First-principles data

Compound, System, Theory, Shortest bond from adsorbate C to surface Ir [Å], Shortest bond from adsorbate O to surface Ir [Å], C-H bond length within the adsorbate [Å], C-O bond length within the adsorbate [Å]
HCO adsorbed on the MeCp-precovered Ir(211) surface (1.6 MeCp/nm²), 1.82 nm² cell, rev-vdW-DF2, 1.93, 2.12, 1.11, 1.28